Computed values

cubic BaTiO3 (space group Pm-3m), +2% biaxial strain in the (001) plane by B3LYP → computed band gap 3.19 eV; vs lab value: unstrained BaTiO3 (Pm-3m): band gap 3.41 eV (thermal gap from high-temperature equilibrium conductivity (above 600 C), conductivity minimum vs PO2)
In$_6$AlP$_2$As$_5$ (space group Cm, monoclinic) by DFT (LDA) (remark: doubtful: it includes the strain energy of another functional's geometry) → formation enthalpy -0.24 eV/atom
Pd3PtAl3Ge (space group R3), +1.6% biaxial strain in the (0001) plane by DFT-PBEsol → unit-cell parameter a 7.022 Å, unit-cell parameter c 8.274 Å, density 9.416 g/cc, mean nearest-neighbour distance 2.558 Å, smallest first-neighbour distance of palladium 2.546 Å, longest Pd bond length in the first coordination shell 3.060 Å
PdZn$_3$ (space group P$\bar{6}$m2, hexagonal), using the PdAg$_3$ cell parameters by DFT (LDA) → bulk modulus B 47 GPa
Cu2ZnSnO4 (space group P-3m1), -2.4% biaxial strain in the (0001) plane by DFT-PBEsol (remark: doubtful) → density of states within about 0.2 eV of the Fermi energy 0.441 states/eV per atom
Mg2Mn3AlTe8 (space group R-3m) by DFT-PBEsol → density of states within about 0.4 eV of the Fermi energy 0.453 states/eV per atom, electron spin polarization in an energy window around E$_F$ 26.66 %, maximum site-projected spin moment 3.649 μB
AgCdC$_{12}$ (space group P6/mmm, hexagonal) by GFN1-xTB (tight binding) (remark: without LO-TO splitting) → highest-frequency Γ mode without LO–TO splitting 1480 cm⁻¹
hexagonal diamond Si by DFT-PBE → bulk modulus B 89 GPa; vs lab value: Si (diamond, Fd-3m): bulk modulus 98 GPa
CsCl-type IrAl, at a pressure of 7.5 GPa by PET-OMAD-S (machine-learned potential) → volume per atom 12.9 Å3/atom
Al4Bi2AsSb (space group P-42m) by GW (G0W0 from PBEsol) → computed band gap 0.85 eV
MgMnF4 (space group Cmmm) by DFT-HSE06 → maximum site-projected spin moment 4.649 μB
SiMo$_4$Ge$_7$ (space group Pm, monoclinic), (001) plane strained biaxially by -0.5% by DFT-PBEsol → unit-cell parameter a 6.248 Å, lattice parameter b 3.404 Å, unit-cell parameter c 8.535 Å, density 8.419 g/cc, mean nearest-neighbour distance 2.557 Å, smallest first-neighbour distance of silicon 2.478 Å
Sc$_2$InAl$_3$N$_6$ (space group Cm, monoclinic), (001) plane strained biaxially by -4.5% by DFT-PBEsol → volume per atom 9.8 Å3/atom
InAlO$_3$ (space group Cm, monoclinic), under uniaxial strain of -2.25% in the [001] direction by DFT-PBE → electron band mass 0.26 m0
gamma-CuBr, (111) plane strained biaxially by -1% by DFT-r2SCAN → harmonic average of the effective mass of holes over crystal directions 0.635 m0, energy relative to the unstrained structure 1.107 meV/atom, mean in-plane normal stress in the tension-positive convention -0.692 GPa; vs lab value: unstrained CuBr (F-43m): hole mass 1.4 m_e (from emission band temperature shift, exciton-electron collision emission)
YMoSi (space group P4/nmm, tetragonal) by DFT-PBE (remark: doubtful: it includes the strain energy of another functional's geometry) → formation enthalpy -0.53 eV/atom
Ta$_2$WC$_3$ (space group P$\bar{3}$m1, trigonal) by DFT-r2SCAN (remark: doubtful: it includes the strain energy of another functional's geometry) → formation enthalpy -0.41 eV/atom
Rh$_2$CoPtAl$_4$ (space group P4/mmm, tetragonal) by MACE-MPA-0 (machine-learned potential) → lowest optical-branch frequency at the BZ center (negative for an imaginary mode) 57.46 cm⁻¹
MoSeTe (space group P$\bar{6}$m2, hexagonal) by DFT-r2SCAN → electron band mass 0.69 m0
LaYAl$_2$O$_6$ (space group R32, rhombohedral), (10$\bar{1}$0) plane strained biaxially by +1.5% by MACE-MPA-0 (machine-learned potential) → volume per atom 11.0 Å3/atom
CoNi2Fe3 (space group P3m1) by DFT-PBEsol → density of states within about 0.2 eV of the Fermi energy 0.870 states/eV per atom, electron spin polarization in an energy window around E$_F$ -57.72 %, maximum site-projected spin moment 2.612 μB
MgScGaO$_4$ (space group R3m, rhombohedral), (0001) plane strained biaxially by +0.8% by DFT (LDA) → harmonic average of the effective mass of holes over crystal directions 1.425 m0
NbMo$_3$ (space group R$\bar{3}$m, rhombohedral) by DFT-PBE → computed band gap 0.00 eV
GaVS$_2$Se$_2$ (space group Pm, monoclinic) by PBE+D3(BJ) → computed band gap 0.00 eV